DFT results

formula	system	functional	total spin population on the Hf atoms [electrons]	total spin population on the N atoms [electrons]	total spin population on the O atoms [electrons]
baddeleyite-type HfO2	N_{O}-N_{O}, charge +2, spin 1, on the O site with 3 Hf at a mean 2.08 Å and the O site with 3 Hf at a mean 2.08 Å, about C1 symmetry	DD-PBE0 on HSE06 geometries	0.20	1.60	0.20